First-principles data

Within PBEsol, BiAlPAs (Pmm2) is found to have a formation energy of 0.01 eV/atom.
Within PET-MAD-S 1.6 (machine-learned potential), MgHg7S6Se2 (P3m1) is found to have a formation energy of -0.41 eV/atom.
Within PBE, CsSn2AsBr2 (P-6m2) is found to have a formation energy of -0.74 eV/atom.
Within PET-OMat-S (machine-learned potential), Cd2SSe (P4/mmm) (space group Pmm2 prior to optimization) is found to have a formation energy of -0.48 eV/atom.